Simulation summary

At the r2SCAN level, FeZnO4 [P2/c] shows an enthalpy of formation of -1.07 eV/atom. At the r2SCAN level, zirconium digermanide [Cmcm] shows an enthalpy of formation of -0.62 eV/atom. According to r2SCANh, HgY2O4 [C2/m] has an enthalpy of formation of -2.90 eV/atom. According to r2SCAN+rVV10, Sr3Pt2 [R-3] has an enthalpy of formation of -0.77 eV/atom.